harmonic transition-state theory on optB88-vdW//rev-vdW-DF2 gives the reaction CH2NC* + O* → CHNC* + OH* on the Ru(0001) surface (remark: the same calculation in rev-vdW-DF2 missed its lab check on barriers) a log10 of the forward rate constant in s⁻¹ at 200 °C, per site at unit coverages of -4.1, a log10 of the forward rate constant in s⁻¹ at 300 °C, per site at unit coverages of -1.2, a log10 of the forward rate constant in s⁻¹ at 400 °C, per site at unit coverages of 0.9 and a 300 °C reverse rate constant per site at unit coverages, log10(k/s⁻¹) of 4.5.
harmonic transition-state theory on rev-vdW-DF2 predicts that the elementary step N2H4(ad) → NH2NH(ad) + H(ad) on acac-modified Rh(111) (ligand density 1.3 nm⁻²) (1.57 nm² cell, acac: acetylacetonate) (remark: this method missed its lab check on clean surfaces' barriers) has a log10 of the forward rate coefficient in s⁻¹ at 200 °C of 5.0, a log10 of the forward rate coefficient in s⁻¹ at 300 °C of 6.4, a log10 of the forward rate coefficient in s⁻¹ at 400 °C of 7.5 and a 300 °C reverse rate constant per site at unit coverages, log10(k/s⁻¹) of 3.5.
harmonic transition-state theory on r2SCAN+rVV10//rev-vdW-DF2 gives the reaction Mo(CH2CHCH2)Cp(CO)2* → Mo(CH2CHCH2)(CO)2* + (Cp)* on Mo(110) precovered with 1.7 CH2CHCH2 per nm² (1.75 nm² cell) (remark: the same calculation in rev-vdW-DF2 missed its lab check on clean surfaces' barriers; an adsorbed state may be short-lived; a lower path may have been missed; only an estimate, as no saddle converged; may be too fast, as any rise to the separated fragments isn't counted; DFT didn't follow the whole path) a log10 of the forward rate coefficient in s⁻¹ at 200 °C of -17.6, a log10 of the forward rate coefficient in s⁻¹ at 300 °C of -12.1 and a log10 of the forward rate coefficient in s⁻¹ at 400 °C of -8.1.